LaEu₂TaO₆ (C2/m); r²SCAN; shortest Ta–O distance: 2.00 Å; shortest La–O distance: 2.38 Å; shortest Eu–O distance: 2.48 Å